Calculated properties

At the r²SCAN level, Mo_i in amorphous Ni<sub>50</sub>Zr<sub>50</sub> (relaxed from the largest voids, mean over sites) (remark: not checked against measurements; a learned potential made the glass) shows a solution energy (against bulk Mo) of 0.88 eV and a solution energy at the easiest hop's saddle (against bulk Mo) of 1.81 eV. According to RPBE on rescaled r2SCAN geometries, fluorine trapped by the aluminum vacancy in Ir-Al compound IrAl (space group Pm-3m) (F next to 8 Ir and 6 Al, including the vacancy's formation, F taken from F2 gas, removed Al referred to the pure element) (remark: not checked against measurements; the real crystal is probably full of vacancies, unlike this ideal one) has a solution energy (without zero-point energy) of 1.52 eV and a solution energy (with zero-point energy from r2SCAN) of 1.53 eV. At the PBEsol on r2SCAN geometries level, an extra Mg atom in amorphous MgSiO3 (charge 0, mean over cells' lowest sites) (remark: not checked against measurements; a learned potential made the glass) shows a solution energy (against bulk Mg) of -0.29 eV and a solution energy (against a free Mg atom) of -2.01 eV. According to r2SCAN+rVV10 on r2SCAN geometries, sp²-bonded a-BN with one extra Ru atom (charge +2, Fermi level at mid-gap, mean over cells' lowest sites) (remark: not checked against measurements; the glass is a bond-switching model; the glass settled further in some cells) has a solution energy (against bulk Ru) of 3.97 eV and a solution energy (against a free Ru atom) of -2.70 eV. According to PBEsol on r2SCAN geometries, Ag replacing Ta (Ag<sub>Ta</sub>) in TaSi<sub>2</sub> (tantalum disilicide) (space group P6<sub>2</sub>22) (remark: not checked against measurements) has a solution energy (against bulk Ag and bulk Ta) of 3.69 eV. According to r2SCAN+rVV10 on rescaled r2SCAN geometries, interstitial H in MoC (space group P-6m2) (most stable site, H next to 3 Mo and 6 C, H taken from H2 gas) (remark: not checked against measurements) has a solution energy (without zero-point energy) of 0.53 eV and a solution energy (with zero-point energy from r2SCAN) of 0.67 eV. According to PBEsol on r2SCAN geometries, La_i in amorphous Si<sub>3</sub>N<sub>4</sub> (charge +1, Fermi level at mid-gap, mean over cells' lowest sites) (remark: not checked against measurements; a learned potential made the glass; the guest binds to a flaw of the glass in some cells) has a solution energy (against bulk La) of -2.10 eV and a solution energy (against a free La atom) of -6.84 eV. At the r2SCAN+rVV10 on rescaled r2SCAN geometries level, carbon trapped by the iridium vacancy in IrSi (iridium monosilicide) (space group Pnma) (C next to 3 Si and 1 Ir, including the vacancy's formation, C taken from CH4 with release of H2, removed Ir referred to the pure element) (remark: not checked against measurements) shows a solution energy (without zero-point energy) of 5.15 eV and a solution energy (with zero-point energy from r2SCAN) of 4.59 eV. According to PBEsol on r2SCAN geometries, an extra Cu atom in densified amorphous SiO2 (charge +2, Fermi level at mid-gap, mean over cells' lowest sites) (remark: not checked against measurements; the glass is a bond-switching model) has a solution energy (against bulk Cu) of 4.75 eV and a solution energy (against a free Cu atom) of 0.68 eV. At the r2SCAN+rVV10 level, one HCl molecule in phosphosilicate glass with one P to eight Si (modelled as Si32P4O74) (at one cell's lowest site, centred 2.68 Å from the nearest atom of the undisturbed glass, closest contact H to O 1.59 Å) (remark: not checked against measurements; the glass is a bond-switching model; for the intact gas, which may also react with the glass) shows a solution energy (from the free gas, negative if bound) of -0.39 eV and a zero-point correction to the solution energy of 0.06 eV. According to PBEsol on r2SCAN geometries, Ti replacing W (Ti<sub>W</sub>) in W<sub>2</sub>C (tungsten semicarbide) (space group P-31m) (rich limits set by the pure elements or spontaneous vacancies, ignoring other compounds) (remark: not checked against measurements) has a solution energy (W-rich, Ti from bulk Ti) of -1.86 eV and a solution energy (C-rich, Ti from bulk Ti) of -1.97 eV. According to r2SCAN+rVV10 on r2SCAN geometries, an extra Al atom in fluorosilicate glass (SiOF) with 7% F (charge 0, mean over cells' lowest sites) (remark: not checked against measurements; the glass is a bond-switching model) has a solution energy (against bulk Al) of 1.95 eV and a solution energy (against a free Al atom) of -1.79 eV. At the HSE06 on r2SCAN geometries level, an added Cu atom in borophosphosilicate glass, 3 B + 2 P per 14 Si (charge 0, mean over cells' lowest sites) (remark: not checked against measurements; the glass is a bond-switching model) shows a solution energy (against a free Cu atom) of -0.39 eV. At the PBEsol on r2SCAN geometries level, In_i in amorphous Al<sub>2</sub>O<sub>3</sub> (charge +3, Fermi level at mid-gap, mean over cells' lowest sites) (remark: not checked against measurements; a learned potential made the glass) shows a solution energy (against bulk In) of 2.09 eV and a solution energy (against a free In atom) of -0.64 eV. According to r2SCAN+rVV10 on rescaled r2SCAN geometries, F in an interstitial position (F<sub>i</sub>) in W (tungsten) (space group Pm-3n) (most stable site, F next to 5 W, F taken from F2 gas) (remark: not checked against measurements) has a solution energy (without zero-point energy) of 1.93 eV and a solution energy (with zero-point energy from r2SCAN) of 1.98 eV. At the r2SCAN on r2SCAN+rVV10 geometries level, one NH3 molecule in methyl-terminated OSG (SiCOH) with Me/Si = 1.0 (Si<sub>22</sub>C<sub>22</sub>O<sub>33</sub>H<sub>66</sub> cell) (at one cell's lowest site, centred 2.51 Å from the nearest atom of the undisturbed glass, closest contact H to O 2.35 Å) (remark: not checked against measurements; the glass is a bond-switching model) shows a solution energy (from the free gas, negative if bound) of -0.27 eV. According to PBEsol on r2SCAN geometries, Co in an interstitial position (Co<sub>i</sub>) in HfN (hafnium mononitride) (space group Fm-3m) (remark: not checked against measurements; it pushes an atom of N off its site) has a solution energy (against bulk Co) of 6.54 eV. At the PBE0-D3(BJ) on r2SCAN+rVV10 geometries level, one triplet O2 molecule in amorphous carbon-doped silicon oxide (SiCOH) with a methyl/Si molar ratio of two thirds (represented by Si<sub>27</sub>C<sub>18</sub>O<sub>45</sub>H<sub>54</sub>) (at one cell's lowest site, centred 3.13 Å from the nearest atom of the undisturbed glass, closest contact O to H 2.70 Å) (remark: not checked against measurements; the glass is a bond-switching model; the search can miss sites where the gas takes an electron or reacts) shows a solution energy (from the free gas, negative if bound) of -0.22 eV. At the r²SCAN level, nitrogen trapped by the rhodium vacancy in RhAl (rhodium aluminide) (space group Pm-3m) (N next to 4 Al and 1 Rh, including the vacancy's formation, N taken from N2 gas, removed Rh referred to the pure element) (remark: not checked against measurements) shows a solution energy (without zero-point energy) of 2.53 eV and a solution energy (with zero-point energy) of 2.55 eV. According to optB86b-vdW on r2SCAN geometries, Si replacing Ti (Si<sub>Ti</sub>) in Ti<sub>2</sub>CN (space group I4<sub>1</sub>/amd) (an ordered alloy) (remark: not checked against measurements) has a solution energy (against bulk Si and bulk Ti) of 3.87 eV. According to r2SCAN on r2SCAN+rVV10 geometries, one NH3 molecule in sp²-bonded amorphous BN (at one cell's lowest site, centred 2.07 Å from the nearest atom of the undisturbed glass, closest contact N to B 1.62 Å) (remark: not checked against measurements; the glass is a bond-switching model; for the intact gas, which may also react with the glass) has a solution energy (from the free gas, negative if bound) of -1.15 eV. According to RPBE on rescaled r2SCAN geometries, sulfur trapped by the titanium vacancy in TiN (titanium mononitride) (space group Fm-3m) (S next to 2 N, including the vacancy's formation, S taken from H2S with release of H2, removed Ti referred to the pure element) (remark: not checked against measurements) has a solution energy (without zero-point energy) of 8.15 eV and a solution energy (with zero-point energy from r2SCAN) of 8.09 eV. According to DD-PBE0 on r2SCAN geometries, an extra Rh atom in hydrogenated amorphous silicon carbide (SiC:H) with 42% H (charge -1, Fermi level at mid-gap, mean over cells' lowest sites) (remark: not checked against measurements; the glass is a bond-switching model) has a solution energy (against a free Rh atom) of -4.04 eV. At the r²SCAN level, Ag replacing Ta (Ag<sub>Ta</sub>) in TaN (tantalum mononitride) (space group P-6m2) (rich limits set by the pure elements or spontaneous vacancies, ignoring other compounds) (remark: not checked against measurements) shows a solution energy (Ta-rich, Ag from bulk Ag) of 5.36 eV and a solution energy (N-rich, Ag from bulk Ag) of 2.70 eV.